elementary step NbF5* + SiI3* → NbF4* + SiFI3* on Si-terminated NbSi2(10-12) | rev-vdW-DF2 (remark: further bonds break past the saddle) | Nb-F bond length in the transition state (breaking bond) 2.40 Å | r(F···Si) of the newly forming bond in the transition structure 2.25 Å | transition-state imaginary-mode wavenumber with immobile slab atoms, sign dropped 176 cm⁻¹ | Q_ads^TS (Bader, net) -1.79 e | zero-point energy correction to the forward activation energy 0.00 eV